Computed values

compound	space group	system	method	remark	result
gaseous AlMe2(dmae)	-	name: (2-dimethylaminoethoxo)dimethylaluminium	r²SCAN-D4//ωB97X-D3(BJ)	not checked against measurements	vertical ionization potential 8.02 eV; ionization energy (adiabatic) 7.73 eV
lone Rh adatom at a step of Mo(110) whose edge runs along a close-packed row	-	-	transition-state theory on PBEsol with r²SCAN+rVV10's prefactor	the same calculation in r2SCAN+rVV10 missed its lab check on barriers	rate constant k(25 °C) per path for terrace hops 1.0 s⁻¹; rate constant k(100 °C) per path for terrace hops 300 s⁻¹; rate constant k(250 °C) per path for terrace hops 190000 s⁻¹; rate constant k(400 °C) per path for terrace hops 6.8e+06 s⁻¹
the reaction CH2OH* → CH2* + OH* on Al/Sc-terminated Al3Sc(111)	-	-	rev-vdW-DF2	-	d_TS(C-O), breaking bond 1.90 Å; imaginary frequency of the transition state (magnitude, rigid slab) 429 cm-1; Q_ads^TS (Bader, net) -1.27 e; ZPE correction to E_a,fwd -0.09 eV
gas-phase reaction P(SiH3)3 → P(SiH3)2 + SiH3	-	-	a collision-limit estimate on PBE0-D3(BJ)	not checked against measurements	log10 k_∞ (s⁻¹), upper bound, 200 °C -14.7; log10 k_∞ (s⁻¹), upper bound, 300 °C -8.9; log10 k_∞ (s⁻¹), upper bound, 400 °C -4.8
Al adatom on the Al4Ca(112) surface terminated by Al atoms (bulk space group I4/mmm)	-	ideal surface with the energetically preferred termination	RPBE	not checked against measurements	effective formation energy at 300 °C relative to the stoichiometric bulk crystal 0.41 eV
diamond-cubic Ge	Fd-3m	As on Ge's site next to interstitial H, at the measured lattice, charge 0, atom: Ge with 3 Ge at 2.44 to 2.46 Å and 1 As at 2.47 Å, 2.5 Å from the defect	r²SCAN ΔSCF	such values missed their lab check; one k-point can split like atoms by about 0.3 eV	Ge 2p core-level binding energy shift from the defect-free crystal 0.18 eV; initial-state contribution to the Ge 2p core-level shift relative to the perfect crystal 0.17 eV; final-state contribution to the Ge 2p core-level shift relative to the perfect crystal 0.01 eV
MgO	Fm-3m	Fe on Mg's site, charge +1, 5 unpaired electrons, no free-carrier scattering, 1e20 defects/cm³	r²SCAN + T-matrix and Boltzmann transport	this method missed its lab check on dopants that give free carriers; the defect's scattering is probably a little low; leaves out scattering by the defect's spin or reorientation	decrease in the lattice contribution to the thermal conductivity at 300 K 15 %; increase in inverse thermal conductivity at 300 K 3.3 m K/kW
the reaction AlH2(Cp)* → AlH2* + (Cp)* on Al-terminated Al3Ta(110)	-	-	harmonic transition-state theory on RPBE//rev-vdW-DF2	-	log10 of the rate constant of the forward reaction in s⁻¹ at 200 °C 3.7; log10 of the rate constant of the forward reaction in s⁻¹ at 300 °C 5.4; log10 of the rate constant of the forward reaction in s⁻¹ at 400 °C 6.6; log10(k_rev/s⁻¹) at 300 °C, per site at unit coverages 9.8; log₁₀ of the surface reaction probability per collision from the gas phase at 300 °C -0.2
RhF* on Rh(111)	-	-	rev-vdW-DF2	-	q_Bader(ads) -0.14 e; work function shift on adsorption at 1 adsorbate per 1.01 nm² 0.67 eV; maximum harmonic vibrational wavenumber of the adsorbate 596 cm-1
gas-phase dissociative electron attachment e⁻ + BCl2(OPh) → BCl(OPh)⁻ + Cl	-	-	PBE0-D3(BJ)//ωB97X-D3(BJ)	not checked against measurements	reaction threshold energy from thermochemistry at 0 K 4.06 eV
monoclinic HfO2	P21/c, no. 14	Ta substituting for Hf, defects of charge +1 at 1×10²⁰ cm⁻³, no scattering by free electrons or holes, mean over crystal directions	PBEsol (partly with r²SCAN force constants) + T-matrix and Boltzmann transport	the same calculation in r2SCAN missed its lab check on dopants that give free carriers; the defect's scattering is probably a little low; the change in the bonds probably reaches beyond the atoms calculated; the host's anharmonic force constants fit less well than usual	phonon thermal conductivity at 300 K with defect-induced force-constant changes but no mass difference 12.9 W/m·K
one Ga atom on free-standing pristine hexagonal bilayer SiO2	-	-	HSE06+rVV10 on r²SCAN+rVV10 geometries	the same calculation in r2SCAN+rVV10 missed its lab check	E_b at the lowest-energy site, relative to the free atom (positive = bound) 0.18 eV; relative energy of the permeation transition state (reference: isolated atom) 0.62 eV
clean W(100)	-	one impact of a neutral 25 eV He atom, incident along the normal, on a line that passes 1.46 Å from W at the top and 1.59 Å from W at the top, slab at 0 K	PBEsol molecular dynamics	not checked against measurements; the slab relaxed to another structure in this functional; one trajectory, not a mean	maximum helium penetration past the outermost surface atom (negative if short of it) 3.92 Å; greatest recoil energy of any of the slab's atoms 2.76 eV
β-Ga2O3	-	pair made of C substituting for O and N substituting for O, charge-state-specific ground-state geometry	DD-r²SCAN	not checked against measurements	lowest eigenvalue of the elastic dipole tensor in charge state +3, with the Fermi level at the VBM (positive for lattice expansion) 3.2 eV; middle of the three eigenvalues of the elastic dipole P, charge state q = +3, Fermi level pinned at the VBM, P > 0 for expansion 14.3 eV; highest elastic dipole principal value for the defect with charge +3, Fermi level at the top of the valence band (expansion positive) 22.2 eV
a-In–Ga–Zn–O with cation ratio In:Ga:Zn = 5:1:3	-	In atom (bonded to 5 O; 3.59 Å from the defect) at an O vacancy holding two H (charge 0; as two H on metals; the missing O was bonded to 3 In and 1 Zn; nearest metals In at 2.0 Å, In at 2.5 Å, Zn at 2.5 Å, In at 2.7 Å and In at 2.8 Å)	DFT-r2SCAN	such values missed their lab check, which had only other elements; a learned potential made the glass; includes a lasting rearrangement of the glass	C_Q (e²qQ/h) of ¹¹⁵In -74 MHz; EFG asymmetry parameter η 0.79
antipolar orthorhombic (Pbca) HfO2 with La on 6.25% of the cation sites, Y on 6.25% of the cation sites and compensating vacancies on 3.12% of the O sites	-	stress-free, one quasi-random Hf28La2Y2O62 cell	r²SCAN+rVV10	-	mean Bader net atomic charge on lanthanum 2.14 e; mean Bader net atomic charge on hafnium 2.72 e; mean Bader net atomic charge on yttrium 2.25 e; mean Bader net atomic charge on oxygen -1.37 e
amorphous In-Ga oxide (In:Ga = 1:1)	-	O atom (neighbours Ga at 2.02 Å (which has 5 O), In at 2.07 Å (5 O), In at 2.10 Å (5 O)), defect-free, quenched sample 1, 1 eV broadening, energy scale calibrated to ZnO's measured peak	LAK with a full core hole on r²SCAN geometries	not checked against measurements; a learned potential made the glass	maximum cross-section σ_max of the 1st of 4 O K-edge absorption peaks 0.91 Mb; O K-edge XAS peak cross-section (peak 2 of 4) 0.55 Mb; σ_abs at the 3rd of 4 O K-edge peaks 0.69 Mb; absolute height of the 4th of 4 oxygen K-edge XAS peaks 0.63 Mb
LaRh2B2C	I4/mmm, no. 139	r2SCAN-relaxed structure	r²SCAN + SOC	-	G/A (ballistic) across (001) 0.419 ×10¹⁵ S/m²; G/A (ballistic) across (100) 0.569 ×10¹⁵ S/m²; G/A (ballistic) across (110) 0.555 ×10¹⁵ S/m²; G/A (ballistic) across (101) 0.547 ×10¹⁵ S/m²; G/A (ballistic) across (111) 0.546 ×10¹⁵ S/m²
Si at the coincidence boundary between W (001) and TiN (001)	-	solute coverage 1 atom per 0.80 nm², 8:9 coincidence cell, 45° rotation, TiN strained -0.2% and -0.2%	DFT-r2SCAN	not checked against measurements; an idealized interface, with no sites tried inside the TiN	ΔE_seg for the most stable segregation site, bulk W substitutional reference (negative = attractive) -1.90 eV
GaN:Be,O (rock salt, Be cation fraction 2.08%, O anion fraction 2.08%)	-	unstressed, disorder represented by a single Ga47BeN47O quasirandom cell	r²SCAN+rVV10	-	effective coordination number of Ga 6.0; mean interatomic distance from Ga to its bonded neighbors 2.102 Å; effective coordination number of Be 3.0; mean interatomic distance from Be to its bonded neighbors 1.726 Å; effective coordination number of N 5.9; mean interatomic distance from N to its bonded neighbors 2.093 Å
gas-phase reaction GeCl3(NH2) → GeCl2(NH2) + Cl	-	-	a collision-limit estimate on ωB97M-V//PBE0-D3(BJ)	not checked against measurements	log10 k_∞ (s⁻¹), upper bound, 200 °C -24.3; log10 k_∞ (s⁻¹), upper bound, 300 °C -17.1; log10 k_∞ (s⁻¹), upper bound, 400 °C -12.0
monoclinic ZrO2	P21/c, no. 14	N interstitial defect, charge +2, spin 1/2, about C1 symmetry, nucleus: N with 2 O at 1.35 to 1.36 Å and 3 Zr at 2.41 to 2.93 Å, part of the defect and with the most spin	DFT-HSE06	-	smallest-magnitude principal value of the ¹⁴N hyperfine tensor 1.45 MHz; ¹⁴N A-tensor eigenvalue of intermediate magnitude 3.20 MHz; ¹⁴N HFC tensor principal value of greatest magnitude 129 MHz; core contribution to A_iso(¹⁴N) -41.7 MHz
gas-phase electron-impact dissociative ionization C4H2 + e⁻ → CH⁺ + CHCC + 2e⁻	-	parent molecule: butadiyne	CCSD(T)//ωB97X-D3(BJ)	-	reaction threshold energy from thermochemistry at 0 K 19.32 eV
β-Si3N4	-	Sc substituting for Si, total magnetic moment 1 μB for q = 0 and 0 μB for q = -1	HSE06 + one-dimensional multiphonon theory	from an extrapolated curve; near or past the s-wave limit, so it only shows fast capture; such values missed their lab check badly, and real capture can be far faster	σ_p(T = 300 K) for direct multiphonon capture of a hole at a defect of charge -1 1.8e-13 cm²; σ_p(T = 150 K) for direct multiphonon capture of a hole at a defect of charge -1 3.8e-13 cm²; σ_p(T = 450 K) for direct multiphonon capture of a hole at a defect of charge -1 1.1e-13 cm²; hole trapping coefficient at 300 K via direct multiphonon emission, trap charge state -1 prior to capture 2.1e-06 cm³/s; local Arrhenius activation energy of the cross-section for capturing a hole at charge -1, near 300 K -0.03 eV